Calculated properties

PET-OMAD-S+D3(BJ) (machine-learned potential) gives SnSc6Te10 (R-3m) (+3% biaxial strain parallel to (0001), zero out-of-plane strain) an energy difference ΔE with respect to the unstrained lattice of 14.43 meV/atom and a mean in-plane stress (negative in compression) of 2.657 GPa.

PET-OMat-S (machine-learned potential) gives In5GaP6 (P3m1) (remark: without LO-TO splitting) a top zone-centre optical mode of 341 cm^-1.

DFT-PBEsol gives SmYCo (Immm) ((100)-plane biaxial strain: +0.5%) (remark: doubtful) a density of states N(E) averaged over approximately EF ± 0.2 eV of 3.662 states/eV per atom, a spin polarization near the Fermi level of 77.88 %, a largest local spin magnetic moment μ_spin of 5.543 Bohr magnetons, an energy difference ΔE with respect to the unstrained lattice of 0.178 meV/atom and a mean in-plane stress (negative in compression) of 0.290 GPa.

QSGW gives Rb2MgHgF6 (Fm-3m) a calculated direct gap Eg,dir of 8.341 eV.

PET-OMAD-S (machine-learned potential) gives Ti4InSnC2 (P-6m2) an E_form of -0.79 eV/atom.

MACE-MPA-0 (machine-learned potential) gives UCo2Si2 (Fmmm) ((001)-plane biaxial strain: +2%) an energy difference ΔE with respect to the unstrained lattice of 7.400 meV/atom and a mean in-plane stress (negative in compression) of 3.987 GPa.

DFT-r2SCAN predicts that SnMoGe2 (Pmc21) has an average volume per atom of 20.5 Å^3/atom.

DFT-PBEsol predicts that Pt3Ti2CuAl6 (Cmmm) has a calculated energy band gap of 0.00 eV.